Computed values

Y2ZnIn [Fm-3m], under biaxial strain of +1.5% in the (110) plane by CHGNet 0.3.0 (machine-learned potential) -> energy difference ΔE with respect to the unstrained lattice 1.275 meV/atom, direction-averaged in-plane stress σip (positive for tension) 0.534 GPa
CdZn2SSe2 [Cm], ε_[100] = +2%, uniaxial by r²SCAN -> energy difference ΔE with respect to the unstrained lattice 2.488 meV/atom, uniaxial stress (tension positive) 1.709 GPa
Pt2SSe [P-4m2], -3% strain along [110], no Poisson relaxation by SG4 -> energy difference ΔE with respect to the unstrained lattice 7.535 meV/atom, uniaxial stress (tension positive) -4.068 GPa
BeS [P42/mnm], +1% uniaxial strain along [001], other dimensions held by GGA-PBEsol -> energy difference ΔE with respect to the unstrained lattice 0.731 meV/atom, uniaxial stress (tension positive) 1.898 GPa
Mg2GeO4 [Fd-3m], ε_[001] = -3%, uniaxial by PET-OMAD-S (machine-learned potential) -> energy difference ΔE with respect to the unstrained lattice 6.126 meV/atom, uniaxial stress (tension positive) -6.368 GPa
Rb2Li2TeSe [Imma], +2% uniaxial strain along [001] by r²SCAN -> energy difference ΔE with respect to the unstrained lattice 0.844 meV/atom, uniaxial stress (tension positive) 0.443 GPa
Cd4SSe3 [Pm], under biaxial strain of +0.8% in the (001) plane by GGA-PBEsol -> energy difference ΔE with respect to the unstrained lattice 0.781 meV/atom, direction-averaged in-plane stress σip (positive for tension) 0.576 GPa
MgPb2SnS4 [P2/m], ε_[100] = +1.2%, uniaxial by DFT-LDA -> energy difference ΔE with respect to the unstrained lattice 0.626 meV/atom, uniaxial stress (tension positive) 0.728 GPa
NbRu2Al [Fm-3m], ε_[001] = +0.8%, uniaxial by SevenNet-0 (machine-learned potential) -> energy difference ΔE with respect to the unstrained lattice 0.406 meV/atom, uniaxial stress (tension positive) 1.087 GPa
ScAl2N3 [I-4m2], -0.75% uniaxial strain along [100] by GAM -> energy difference ΔE with respect to the unstrained lattice 0.324 meV/atom, uniaxial stress (tension positive) -1.878 GPa
GaAlS2Se [Cm], under biaxial strain of -0.5% in the (100) plane by GGA-PBEsol -> energy difference ΔE with respect to the unstrained lattice 0.386 meV/atom, direction-averaged in-plane stress σip (positive for tension) -0.450 GPa
33R-SiC [R3m], under biaxial strain of +1% in the (11-20) plane, other dimensions fixed by r²SCAN -> energy difference ΔE with respect to the unstrained lattice 3.801 meV/atom, direction-averaged in-plane stress σip (positive for tension) 5.782 GPa